Calculated properties

When ZnTi3N2 (space group P63/mmc) is calculated with r²SCAN, the ω_p is 2.63 eV, the root-mean-square Fermi velocity is 2.93 ×10⁵ m/s, the bulk resistivity × electron mean free path is 22.7 ×10⁻¹⁶ Ω m², the smallest principal plasma frequency is 2.61 eV, the highest plasma frequency ω_p in any direction is 2.66 eV and the ρλ product along the best axis is 21.4 ×10⁻¹⁶ Ω m².
When ZrTaSb (space group I4/mmm) is calculated with r²SCAN, the ω_p is 3.24 eV, the root-mean-square Fermi velocity is 4.34 ×10⁵ m/s, the bulk resistivity × electron mean free path is 21.6 ×10⁻¹⁶ Ω m², the smallest principal plasma frequency is 2.30 eV, the highest plasma frequency ω_p in any direction is 3.62 eV and the ρλ product along the best axis is 17.6 ×10⁻¹⁶ Ω m².